First-principles data

KGe3TaO9 in P-6c2 / r²SCAN+rVV10 / net spin moment: 0.00 Bohr magnetons per atom
Rb2I6BrCl in P-1 / r²SCAN+rVV10 / net spin moment: 0.00 Bohr magnetons per atom
cesium metaarsenite in Cc / a fit to the RPA's screening (on r²SCAN's bands) / screening wavenumber: 1.26 Å⁻¹
ZnAlSbS in R3m / HSE06 / calculated direct band gap: 0.66 eV
Ba3SrTa2O9 in P-3m1 / HSE06 / calculated energy band gap: 4.95 eV
C15 LaPt2 in Fd-3m / r²SCAN, from the Fermi surface / ⟨ω_p⟩: 3.14 eV
orthorhombic strontium stannate in Pnma / HSE06 / calculated energy band gap: 3.53 eV; vs measured: band gap 3.93 eV
BaIrAs in P213 / r²SCAN+rVV10 / volumetric mass density: 9.07 g/cm^3 / signed distance to the hull of all other phases (positive above): -18 meV per atom / cohesion energy: 5.21 eV/atom / N(E_F): 0.261 per eV per atom